## tetragonal Al3P2As in I-4m2, #119
PBEsol results
remark: doubtful
electron effective mass: 0.32 m_e

## cubic NaLiSeO4 in F-43m, #216
PBEsol results
electron effective mass: 0.63 m_e

## rhombohedral In3GaSe2S2 in R3m, #160
HSE06+D3(BJ) results
electron effective mass: 0.15 m_e

## InAl3P3Sb in P3m1
HSE06 results
remark: doubtful
electron effective mass: 0.21 m_e

## orthorhombic Bi2S2Se in Immm, #71
optB88-vdW results
remark: doubtful
electron effective mass: 0.15 m_e

## Zn4SSeTe2 in P3m1
r2SCAN+D3(BJ) results
electron effective mass: 0.16 m_e

## orthorhombic Ba2Lu2AgAuSe2Te4 in Amm2, #38
r2SCAN results
electron effective mass: 0.54 m_e

## orthorhombic Mg2SbAsO6 in Cmcm, #63
PBEsol results
electron effective mass: 0.80 m_e

## rhombohedral CsRhTe2 in R-3m, #166
BEEF-vdW results
electron effective mass: 0.22 m_e

## tetragonal K2GeMoN4 in I-4, #82
r2SCAN+rVV10 results
electron effective mass: 1.08 m_e

## orthorhombic Cs2PbClI2Br3 in Fmm2, #42
HSE06 results
electron effective mass: 0.32 m_e

## monoclinic Sr2ScNbO6 in C2/m, #12
PBEsol results
electron effective mass: 0.71 m_e

## La2FeCoO6 in R-3
HSE06 results
remark: doubtful
electron effective mass: 0.96 m_e

## rhombohedral In7P5Sb2 in R3m, #160
HISS results
electron effective mass: 0.07 m_e

## orthorhombic Al4As3Sb in Pmm2, #25
PBEsol results
electron effective mass: 0.20 m_e

## orthorhombic Ag2PbSiS2Se2 in Fmm2, #42
r2SCAN results
electron effective mass: 0.33 m_e

## In2SnF4 in I4/mmm
LDA results
remark: doubtful: the gap is so narrow that the bands may be inverted
electron effective mass: 0.25 m_e

## monoclinic Ca3Zr2TiN6 in C2/m, #12
HSEsol+SOC results
remark: doubtful
electron effective mass: 0.30 m_e

## monoclinic CdSnSiO5 in C2/c, #15
optB88-vdW results
electron effective mass: 0.29 m_e

## Mg3CdHg2Se6 in C2/m
HLE17 results
electron effective mass: 0.20 m_e

## Sr2PBr in I41/amd
MS-B86bl results
electron effective mass: 0.43 m_e

## monoclinic Mg2SnGeN4 in Pc, #7
PBEsol results
electron effective mass: 0.20 m_e

## monoclinic K3Na3H4F2 in Cm, #8
HSE06 results
electron effective mass: 0.63 m_e

## trigonal InAl5P6 in P3m1, #156
r2SCAN results
electron effective mass: 0.40 m_e